Computed values

H grain-boundary diffusion in the Σ = 11 (113)[1-10] symmetric tilt GB of FCC Au | GGA-PBEsol (remark: the same calculation in r2SCAN missed its lab check) | diffusion barrier of interstitial H along [1-10] 0.14 eV | diffusion barrier of interstitial H along [33-2] 0.22 eV
amorphous ternary oxide containing gallium and zinc in a mole ratio of 2 to 1, Zn atom (bonded to 3 O; to 4 O without the defect; 2.57 Å from the defect) at an O vacancy (charge 0; the missing O was bonded to 2 Ga and 2 Zn; nearest metals Ga at 1.6 Å, Ga at 1.8 Å, Zn at 2.5 Å, Zn at 2.6 Å and Zn at 2.8 Å) | r²SCAN (remark: not checked against measurements; a learned potential made the glass; with the core hole its sign may differ) | initial-state ΔBE(Zn 1s) vs. the Zn mean in the defect-free film 0.61 eV | change in the atom's initial-state Zn 1s binding energy on introducing the defect 0.44 eV
O vacancy with 2 N in place of 2 O beside it near the interface of amorphous HfO₂ on amorphous In₂O₃, 2.0 Å into the a-HfO₂ from interface 1 | r²SCAN (remark: one site in one model; shallow levels aren't counted; the defect moves or rebonds away from this site; a nearby site is lower; a lower state of another sort isn't counted; includes a wider rearrangement of the stack; a more oxidized form may be more stable) | stable charge state at the VBM of amorphous In₂O₃ 6 e
monoclinic HfO₂ (space group #14), Lu–Sn defect pair (Lu_Hf–Sn_Hf), charge 0, spin 1/2, about C1 symmetry, nucleus: Sn with 6 O at 2.00 to 2.13 Å, part of the defect, 2.68 Å from the atom with the most spin | r2SCAN on HSE06 geometries (remark: the isotropic part lacks core polarization) | isotropic ¹¹⁹Sn hyperfine coupling constant A_iso 91.2 MHz | axial component b of the tin-119 hyperfine tensor (A∥ = A_iso + 2b) 5.09 MHz